ωB97X-D3(BJ) run on reactant complex of the gas-phase abstraction Rh(EtCp)(CO)2 + F → Rh(cyclo[C(CH2CH2)CHCHCHCH])(CO)2 + HF, doublet finished: r_C–H (bond cleaved in the reaction) = 1.10 Å, MBO of the C–H bond that breaks in the reaction = 0.96, F-H bond distance (bond that forms during the reaction) = 2.47 Å, Mayer bond order of the F–H bond formed in the reaction = 0.03
r2SCAN run on Ge in Fd-3m, Pb on Ge's site at the 30° Shockley partial, Burgers vector 1/6⟨112⟩, line along ⟨110⟩, glide plane (111), core structure: glide set, with its core atoms paired along the line, one defect per 16.1 Å of line finished: shortest interatomic distance from Pb in the bulk crystal (charge state 0) = 2.64 Å, Löwdin charge of Pb in the bulk, charge state 0 = 0.17 e, relaxation volume in the bulk, charge state 0 = 15.2 Å³
r2SCAN run on a-GaZnO (Ga:Zn = 5:1), O atom (bonded to 3 Ga; 2.61 Å from the defect) at an O vacancy holding one H (charge -1; as H on metal; the missing O was bonded to 3 Ga; nearest metals Ga at 1.9 Å, Ga at 2.0 Å, Ga at 2.5 Å, Ga at 2.9 Å and Zn at 3.0 Å) (remark: such values missed their lab check; a learned potential made the glass; metals trap two of the electrons; includes a lasting rearrangement of the glass; the sign means little, as η is near 1) finished: NQCC C_Q for ¹⁷O = 4.18 MHz, EFG asymmetry parameter η = 0.93
B3LYP-D4/C-PCM run on the second transition state in the aqueous cleavage of the Si-C bond of Si(OH)3-C6H5 (a cluster model of a low-k film, as made or after a plasma) by HF2⁻, 3 further explicit waters, etchant at 1 mol/L, associative path; at this point: Si-C breaks and H transfer finished: Si-C bond distance (bond to the leaving group) = 2.159 Å, imaginary frequency magnitude = 740 1/cm